DFT results

formula & space group & case & method & typical Re–Re NN distance [Å] & typical distance d(Re–Al) to the closest Al atom [Å] & typical Al–Al NN distance [Å] \\
\hline
aluminum & Fm-3m & random distribution of Re on the Al sublattice, 12.0 per 100 lattice sites & GGA-PBEsol & 3.08 & 2.64 & 2.71 \\